{"compound": "Co2WNbTa2", "space_group": "Fmm2", "method": "HSE06", "density of states within about 0.4 eV of the Fermi level [states/eV per atom]": 0.618}
{"compound": "Ti2Co3Al", "space_group": "Cmmm", "system": "Ta substituting for Ti, 1 in 8", "method": "r²SCAN", "density of states within about 0.4 eV of the Fermi level [states/eV per atom]": 0.358, "spin polarisation near the Fermi level [%]": 82.83, "net spin moment of the cell [μB]": 9.005, "largest spin moment on one atom [μB]": 1.208}
{"compound": "InRuZr6", "space_group": "R-3", "method": "GGA-PBEsol", "density of states within about 0.4 eV of the Fermi level [states/eV per atom]": 1.007}
{"compound": "PdCoLa2C", "space_group": "P4/mmm", "system": "Cd_{Pd} center, 1 out of 6", "method": "HSE06", "density of states within about 0.4 eV of the Fermi level [states/eV per atom]": 0.408}
{"compound": "AlZnFe2", "space_group": "P4/mmm", "system": "Zn_{Fe}× center, cell size N_atoms = 32", "method": "r²SCAN+rVV10", "density of states within about 0.4 eV of the Fermi level [states/eV per atom]": 0.512, "spin polarisation near the Fermi level [%]": -34.27, "largest spin moment on one atom [μB]": 2.696}
{"compound": "gillardite (H6Cu3NiO6Cl2)", "system": "H_{i}× center, cell size N_atoms = 36", "method": "r²SCAN", "density of states within about 0.4 eV of the Fermi level [states/eV per atom]": 0.107, "spin polarisation near the Fermi level [%]": -48.96, "net spin moment of the cell [μB]": 9, "largest spin moment on one atom [μB]": 1.694}
{"compound": "Hf4TiC2N3", "space_group": "Immm", "method": "GGA-PBEsol", "density of states within about 0.4 eV of the Fermi level [states/eV per atom]": 0.309}
{"compound": "CdAl3Pd12", "space_group": "Im-3m", "method": "r²SCAN", "density of states within about 0.4 eV of the Fermi level [states/eV per atom]": 0.738}
{"compound": "TaMo3Se6Te2", "space_group": "P-6m2", "system": "In substituting for Mo (site 1 of 2), 1 in 12", "method": "rVV10", "remark": "doubtful: the cells may differ in a second way, such as a distortion that only some of them made, so their differences needn't come from the stated change", "density of states within about 0.4 eV of the Fermi level [states/eV per atom]": 0.443}
{"compound": "V3PtN", "space_group": "Pm-3m", "system": "C substituting for N, 1 in 7", "method": "r²SCAN", "density of states within about 0.4 eV of the Fermi level [states/eV per atom]": 0.888}
{"compound": "Ti3GeN", "space_group": "Cmcm", "system": "neutral Ti vacancy (15-fold site), 30-atom cell", "method": "HISS", "density of states within about 0.4 eV of the Fermi level [states/eV per atom]": 0.417}
{"compound": "A15 PdV3", "method": "r²SCAN+D3(BJ)", "density of states within about 0.4 eV of the Fermi level [states/eV per atom]": 1.244}
{"compound": "Au7Pd", "space_group": "Fm-3m", "method": "TM", "density of states within about 0.4 eV of the Fermi level [states/eV per atom]": 0.280}
{"compound": "CuHf2As4", "space_group": "P-4m2", "method": "HSE06", "density of states within about 0.4 eV of the Fermi level [states/eV per atom]": 0.168}
{"compound": "Ti2ZnO", "space_group": "P21/m", "system": "neutral N interstitial, 32-atom cell", "method": "HSE06", "density of states within about 0.4 eV of the Fermi level [states/eV per atom]": 0.431}
{"compound": "Ti2Zr3Mg", "space_group": "P4/mmm", "method": "r²SCAN", "density of states within about 0.4 eV of the Fermi level [states/eV per atom]": 1.038}
{"compound": "hexagonal chromium heminitride", "system": "Mn_{Cr} center, 1 out of 18", "method": "r²SCAN+rVV10", "remark": "doubtful: the cells may be in different spin or electronic states, so their differences needn't come from the stated change", "density of states within about 0.4 eV of the Fermi level [states/eV per atom]": 0.583, "net spin moment of the cell [μB]": 11.48}
{"compound": "Pd2Pt9Co", "space_group": "P4/mmm", "system": "Ru_{Co} center, 1 out of 4", "method": "r²SCAN+rVV10", "remark": "not the ground state", "density of states within about 0.4 eV of the Fermi level [states/eV per atom]": 1.226, "spin polarisation near the Fermi level [%]": -5.48, "largest spin moment on one atom [μB]": 2.334}
{"compound": "Cu8AgNiPt2", "space_group": "P2/m", "system": "Va_{Cu}× center (site 5 of 5), cell size N_atoms = 24", "method": "r²SCAN", "density of states within about 0.4 eV of the Fermi level [states/eV per atom]": 0.555}
{"compound": "Mn8GaGe3", "space_group": "Amm2", "method": "HSE06", "density of states within about 0.4 eV of the Fermi level [states/eV per atom]": 0.383, "spin polarisation near the Fermi level [%]": -29.59, "largest spin moment on one atom [μB]": 4.251}
{"compound": "Np2SO", "space_group": "P4/mmm", "method": "LDA", "density of states within about 0.4 eV of the Fermi level [states/eV per atom]": 2.545, "spin polarisation near the Fermi level [%]": 74.02, "largest spin moment on one atom [μB]": 3.207}
{"compound": "Ag4ScY", "space_group": "P4/mmm", "system": "Hf_{Y} center, 1 out of 4", "method": "r²SCAN", "density of states within about 0.4 eV of the Fermi level [states/eV per atom]": 0.381}
{"compound": "ZnZr2Si", "space_group": "Amm2", "method": "N12", "density of states within about 0.4 eV of the Fermi level [states/eV per atom]": 0.667}
{"compound": "CaCu11Si", "space_group": "P-1", "system": "neutral Cu vacancy (next to 8 Cu and 2 Si), 26-atom cell", "method": "GGA-PBEsol", "density of states within about 0.4 eV of the Fermi level [states/eV per atom]": 0.342}